DFT results

Task: estimate the PBEsol result for BaAg2 (space group Imma) (on the lattice of BaZn2).
Answer: average DOS within approximately ±0.4 eV of the Fermi level 0.456 states/eV per atom, Voigt–Reuss–Hill shear modulus 18.68 GPa, VRH Young's modulus 50.98 GPa, Poisson's ratio (Voigt–Reuss–Hill average) 0.364, vL (polycrystal) 3.305 km s⁻¹ and S-wave velocity of the polycrystalline material 1.526 km s⁻¹

Task: estimate the HSEsol result for LuIrAl (space group P-62m).
Answer: calculated bandgap energy 0.0 eV

Q: What does PBEsol give for Co6BSnPb (space group P42/mmc)?
A: The average DOS within approximately ±0.4 eV of the Fermi level is 1.287 states/eV per atom, the near-EF spin polarization is -28.22 %, the highest spin moment of any atom is 0.474 μB and the energy relative to the ordered F-43m structure is -3.196 meV per atom.

Task: estimate the PBEsol result for Mg2Zn4Se5S (space group P1).
Answer: calculated bandgap energy 1.5 eV